DFT results

gas-phase ion-pair formation e⁻ + PhNMe2 → Ph⁺ + NMe2⁻ + e⁻, parent molecule: N,N-dimethylaniline; r2SCAN-D4//ωB97X-D3(BJ) (remark: not checked against measurements); reaction threshold energy from thermochemistry at 0 K 11.49 eV
a free-standing (01-12) film of 8 cation layers cut from α (corundum, R-3c) Al2O3, indexed on a 4.8 × 4.8 × 13.0 Å cell, with 1 HF taken up on each face per 24 Å² cell; PBEsol on r2SCAN+rVV10 geometries (remark: not checked against measurements); surface energy per unit area (mean of both faces, relative to the crystal and free HF at 0 K) 0.46 J/m^2; formation energy from bulk corundum (α, R-3c) and free HF molecules at 0 K 86.6 meV per cation; ΔE_ads per HF vs. the bare slab (exothermic if negative) -2.090 eV
the reaction TiCpNCl2* → TiCpNCl* + Cl* on N/Ti-terminated TiN(100); rev-vdW-DF2 (remark: this method puts whole depositions too far uphill); ΔEr (each adsorbed species calculated separately) -0.28 eV
gas-phase ion-pair formation e⁻ + InMe(vinyl) → In(vinyl)⁺ + CH3⁻ + e⁻; B2GP-PLYP-D3(BJ)//ωB97X-D3(BJ) (remark: not checked against measurements); reaction threshold energy from thermochemistry at 0 K 8.49 eV
wurtzite Al0.67Sc0.33N with Be on 6.25% of the cation sites and compensating vacancies on 2.08% of the N sites, stress-free, one quasi-random Al29Sc16Be3N47 cell; hybrid DFT (HSE06) (remark: the same calculation in r2SCAN+rVV10 missed its lab check); squared thickness-mode coupling factor k_t² 21.7 %
surface reaction chain-C6(ads) → CCCCC(ads) + C(ads) on Rh(111), chain-C6: a chain of bare carbon atoms; harmonic transition-state theory on rev-vdW-DF2 (remark: this method missed its lab check on barriers); log10 kf(200 °C) in s⁻¹ -0.3; log10 kf(300 °C) in s⁻¹ 1.9; log10 kf(400 °C) in s⁻¹ 3.4; 300 °C reverse rate constant per site at unit coverages, log10(k/s⁻¹) 0.6
MoHCp2 adsorbed on Mo(110); rev-vdW-DF2; net QTAIM charge on the adsorbate -1.32 e; work function shift on adsorption at 1 adsorbate per 1.75 nm² -0.85 eV; maximum harmonic vibrational wavenumber of the adsorbate 3147 cm-1
a-In-Ga-O (cation ratio In:Ga = 3:1), O atom (bonded to 4 In; 2.80 Å from the defect) at interstitial H (charge -1; as H on metal; nearest metals In at 1.8 Å, In at 2.2 Å, In at 2.5 Å, In at 3.0 Å and In at 3.1 Å); HSE06 on r2SCAN geometries (remark: such values missed their lab check; a learned potential made the glass; usually not the lowest form at this charge); C_Q(¹⁷O) 4.70 MHz